Computed values

compound  symmetry  case  functional  remark  result  measured
GaN(10-10) surface  -  5.6 Å thick layer  optB88-vdW  -  calculated smallest direct gap 2.008 eV  bulk GaN (wurtzite, P63mc): band gap 3.5 eV (300 K)
Fe8Co4Ni3Pd  Pmm2  -  PBEsol  -  volume 11 Å³ per atom  -
CdZnSeTe  P3m1  (11-20) surface, 4.3 Å film  PBEsol  -  ionization potential 5.8 eV  -
double perovskite Ba2MnMoO6  -  barium-site rubidium, 25% Rb substitution  r2SCAN  -  density of states within about 0.4 eV of the Fermi level 0.106 states/eV per atom; net spin moment of the cell 9 μB; largest spin moment on one atom 4.106 μB  -
rock-salt NbC  Fm-3m  Hf substituting for Nb, 1 in 16  PBEsol  -  substitution energy -0.7 eV  -
YbTlSSe  R3m  -  PET-OMat-S (machine-learned potential)  doubtful: it relaxed to a cell whose proportions differ from the given one's by over 8%  bulk modulus 41 GPa  -
ordered BiSbSe1.5TeS0.5  Cm  -  r2SCAN+D4  doubtful: the gap is so narrow that the bands may be inverted  mean electron effective mass 0.14 electron masses  -
TiSiGe  F222  (110) surface, 4.2 Å film  r2SCAN  doubtful  work function 3.9 eV  -